Calculated properties

| Crystal | Theory | Remark | Result |
|---|---|---|---|
| cubic NdHg(111) on a monoclinic Nb2O5(100) substrate | r2SCAN+rVV10 with HSE06 band edges | this method failed a lab check: a barrier's change between two metals on one substrate; 4f levels left out | electron barrier 0.23 eV; hole barrier 3.88 eV |
| amorphous Hf0.9Nd0.1O1.95 on 4H-SiC | dielectric-dependent PBE0 | a learned potential made the glass; 4f levels left out | calculated insulator gap 6.124 eV |
| rhombohedral MgAl2Se4(0001) deposited on TiO2(101) (I41/amd) | r2SCAN+rVV10 | - | work of separation 0.24 J/m²; shortest distance across 3.03 Å; interface dipole -0.16 eV |
| orthorhombic Pd3Te2(010) deposited on tetragonal ZnSiAs2(100) | r2SCAN+rVV10 | this method failed a lab check: work of separation | work of separation 1.40 J/m² |